Computed values

r²SCAN predicts that SrAu₈Bi₃ intermetallic [R3m, #160] has a permittivity at 633 nm (ε1) of -4.0 and a permittivity at 633 nm (ε2) of 29.
r²SCAN gives ScAsS [P4/nmm, #129] a permittivity at 633 nm (ε1) of 3.4 and a permittivity at 633 nm (ε2) of 12.
r²SCAN predicts that the vanadium molybdenum boride VMo₂B₂ [Cmmm, #65] has a permittivity at 633 nm (ε1) of 0.32 and a permittivity at 633 nm (ε2) of 23.
r²SCAN gives Sr₂Mg₂Au intermetallic [C2/c, #15] a permittivity at 633 nm (ε1) of -8.1 and a permittivity at 633 nm (ε2) of 10.
r²SCAN predicts that ScRuIrGa intermetallic [Pmmm, #47] has a permittivity at 633 nm (ε1) of 8.5 and a permittivity at 633 nm (ε2) of 15.
r²SCAN predicts that Sr₂CaPd₄Zn₃ intermetallic [P4̄m2, #115] has a permittivity at 633 nm (ε1) of -8.6 and a permittivity at 633 nm (ε2) of 12.
r²SCAN predicts that Sc₂Ni intermetallic [P6̄2m, #189] has a permittivity at 633 nm (ε1) of 3.7 and a permittivity at 633 nm (ε2) of 16.
r²SCAN gives Hf₃Pd₁₂Zn intermetallic [P4/mmm, #123] a permittivity at 633 nm (ε1) of 27 and a permittivity at 633 nm (ε2) of 31.
r²SCAN predicts that Hf3Cu [Pm-3n] has a permittivity at 633 nm (ε1) of -9.7 and a permittivity at 633 nm (ε2) of 29.
r²SCAN predicts that ordered LaPd₂Sb₀.₅As₁.₅ [P4̄m2, #115] has a permittivity at 633 nm (ε1) of 3.0 and a permittivity at 633 nm (ε2) of 13.
r²SCAN predicts that Y₃Pt₄In₄ intermetallic [Immm, #71] has a permittivity at 633 nm (ε1) of -3.9 and a permittivity at 633 nm (ε2) of 14.
r²SCAN predicts that Y₂MgPt₄Ga₃ intermetallic [P4̄m2, #115] has a permittivity at 633 nm (ε1) of -6.3 and a permittivity at 633 nm (ε2) of 11.
r²SCAN gives La₂Mg₆Zn₃ intermetallic [P6̄2m, #189] a permittivity at 633 nm (ε1) of -11 and a permittivity at 633 nm (ε2) of 16.
r²SCAN predicts that BaAu₄Zn₂ intermetallic [I4/mmm, #139] has a permittivity at 633 nm (ε1) of -3.5 and a permittivity at 633 nm (ε2) of 25.
r²SCAN predicts that Pd3Au2Al4 [C2/m] has a permittivity at 633 nm (ε1) of -4.2 and a permittivity at 633 nm (ε2) of 5.9.
r²SCAN predicts that the magnesium ruthenium germanide MgRuGe₄ [I4/mcm, #140] has a permittivity at 633 nm (ε1) of 11 and a permittivity at 633 nm (ε2) of 25.
r²SCAN gives Th7Ir3 [P63mc] a permittivity at 633 nm (ε1) of -15 and a permittivity at 633 nm (ε2) of 23.
r²SCAN predicts that Zr₃Ru₄Al intermetallic [R3̄m, #166] has a permittivity at 633 nm (ε1) of 13 and a permittivity at 633 nm (ε2) of 20.
r²SCAN predicts that MgZn₂Ga₇ intermetallic [Cmmm, #65] has a permittivity at 633 nm (ε1) of -38 and a permittivity at 633 nm (ε2) of 44.
r²SCAN gives Ca2Pd3GaSi4 [P-4m2] a permittivity at 633 nm (ε1) of -5.7 and a permittivity at 633 nm (ε2) of 11.
r2SCAN+rVV10 gives La₂SbN [P4/nmm, #129] a permittivity at 633 nm (ε1) of 12 and a permittivity at 633 nm (ε2) of 6.6.
r²SCAN predicts that BaCa₂LaNi intermetallic [P4/mmm, #123] has a permittivity at 633 nm (ε1) of -2.5 and a permittivity at 633 nm (ε2) of 15.
r²SCAN predicts that Mg₈Pd₂Pt intermetallic [Immm, #71] has a permittivity at 633 nm (ε1) of -13 and a permittivity at 633 nm (ε2) of 7.4.
r²SCAN predicts that the titanium silicide TiSi [Cmcm, #63] has a permittivity at 633 nm (ε1) of 1.4 and a permittivity at 633 nm (ε2) of 17.